{"formula": "Ba3Ti2S7", "sg": "I4/mmm", "xc": "GGA-PBEsol", "ΔEf [eV per atom]": -1.8}
{"formula": "nickel antimonide (Ni₃Sb)", "sg": "P6₃/mmc, No. 194", "xc": "WC", "remark": "doubtful: it includes the strain energy of another functional's geometry", "ΔEf [eV per atom]": -0.2, "experiment": "Ni3Sb (δ, Pmmn): formation enthalpy -75.3 kJ/mol"}
{"formula": "intermetallic YPt₂Zn₃", "sg": "Imm2, No. 44", "xc": "GGA-PBEsol", "ΔEf [eV per atom]": -0.7}
{"formula": "intermetallic MgTiAuZn", "sg": "F-43m, No. 216", "xc": "GGA-PBEsol", "ΔEf [eV per atom]": -0.3}
{"formula": "copper silicide (Cu₂Si)", "sg": "Immm, No. 71", "xc": "HSE06 hybrid DFT", "ΔEf [eV per atom]": 0.0}
{"formula": "IrAsTe", "sg": "P213", "xc": "PET-OMat-S (machine-learned potential)", "ΔEf [eV per atom]": -0.4}
{"formula": "As₂Te₅", "sg": "Fdd2, No. 43", "xc": "DFT-LDA", "ΔEf [eV per atom]": 0.2}
{"formula": "Nb3Co2Mg3", "sg": "P-62m", "xc": "GGA-PBEsol", "ΔEf [eV per atom]": 0.1}
{"formula": "intermetallic NbPtGa", "sg": "F-43m, No. 216", "xc": "HSE06 hybrid DFT", "remark": "doubtful: it includes the strain energy of another functional's geometry", "ΔEf [eV per atom]": -0.8}
{"formula": "chalcopyrite AgAlS2", "sg": "I-42d", "xc": "r2SCAN meta-GGA", "ΔEf [eV per atom]": -0.9}
{"formula": "Sn4Pb2SeTe5", "sg": "P3m1", "xc": "DFT-LDA", "remark": "doubtful: it includes the strain energy of another functional's geometry", "ΔEf [eV per atom]": -0.4}
{"formula": "InHf4N4", "sg": "I4/m", "xc": "optB88-vdW", "ΔEf [eV per atom]": -1.4}
{"formula": "hafnium molybdenum germanide (HfMoGe₂)", "sg": "Imm2, No. 44", "xc": "DFT-LDA", "ΔEf [eV per atom]": -0.2}
{"formula": "Zr2RuIn", "sg": "P4/mmm", "xc": "SCAN+rVV10", "ΔEf [eV per atom]": -0.6}
{"formula": "Hf₂MoSiC₄", "sg": "P3m1, No. 156", "xc": "r2SCAN-L", "ΔEf [eV per atom]": -0.1}
{"formula": "Hg₃ZnSe₂Te₂", "sg": "R3m, No. 160", "xc": "PET-MAD-S 1.6 (machine-learned potential)", "ΔEf [eV per atom]": -0.3}
{"formula": "Ru₃Pd₃Ge₂Si", "sg": "P-6, No. 174", "xc": "rev-vdW-DF2", "remark": "doubtful: it includes the strain energy of another functional's geometry", "ΔEf [eV per atom]": -0.1}
{"formula": "indium aluminum gallium antimonide (In₃Al₂GaSb₆)", "sg": "P31m, No. 157", "xc": "GGA-PBEsol", "ΔEf [eV per atom]": -0.1}
{"formula": "sodium zinc arsenide (Na₄ZnAs₂)", "sg": "R-3m, No. 166", "xc": "PET-MAD-S 1.6 (machine-learned potential)", "ΔEf [eV per atom]": -0.6}
{"formula": "ZnGe₃O₄", "sg": "Pmm2, No. 25", "xc": "HSE06 hybrid DFT", "remark": "doubtful: it includes the strain energy of another functional's geometry", "ΔEf [eV per atom]": -1.0}
{"formula": "hafnium tin selenide (HfSn₄Se₁₀)", "sg": "P-3m1, No. 164", "xc": "r2SCAN+rVV10", "ΔEf [eV per atom]": -0.7}
{"formula": "intermetallic Pd₂Cd₅Cu", "sg": "Cmmm, No. 65", "xc": "r2SCAN meta-GGA", "ΔEf [eV per atom]": -0.2}
{"formula": "LaScInN3", "sg": "P2/m", "xc": "DFT-LDA", "remark": "doubtful: it includes the strain energy of another functional's geometry", "ΔEf [eV per atom]": -1.1}
{"formula": "TiHfCAs", "sg": "P63mc", "xc": "r2SCAN meta-GGA", "ΔEf [eV per atom]": -1.1}
{"formula": "intermetallic Zr₂TiMnAl₃", "sg": "P6mm, No. 183", "xc": "GGA-PBEsol", "ΔEf [eV per atom]": -0.3}
{"formula": "tantalum zirconium molybdenum phosphide (TaZrMoP₃)", "sg": "R3, No. 146", "xc": "HSE06 hybrid DFT", "remark": "doubtful: it includes the strain energy of another functional's geometry", "ΔEf [eV per atom]": -1.1}
{"formula": "manganese gallium fluoride (MnGaF₆)", "sg": "R-3, No. 148", "xc": "WC", "remark": "doubtful: it includes the strain energy of another functional's geometry", "ΔEf [eV per atom]": -2.5}
{"formula": "Sr2Au", "sg": "Pnnm", "xc": "PET-MAD-S 1.6 (machine-learned potential)", "ΔEf [eV per atom]": -0.6}
{"formula": "magnesium mercury sulfide (MgHgS₂)", "sg": "P3m1, No. 156", "xc": "r2SCAN meta-GGA", "ΔEf [eV per atom]": -0.9}
{"formula": "intermetallic Mo₃Cu", "sg": "P2/m, No. 10", "xc": "HSE06 hybrid DFT", "remark": "doubtful: it includes the strain energy of another functional's geometry", "ΔEf [eV per atom]": 0.3}
{"formula": "Cu2Pb3GeAs6", "sg": "P1", "xc": "optB86b-vdW", "remark": "doubtful: it includes the strain energy of another functional's geometry", "ΔEf [eV per atom]": 0.1}
{"formula": "RbAgTiF6", "sg": "P312", "xc": "SevenNet-l3i5+D3(BJ) (machine-learned potential)", "ΔEf [eV per atom]": -2.8}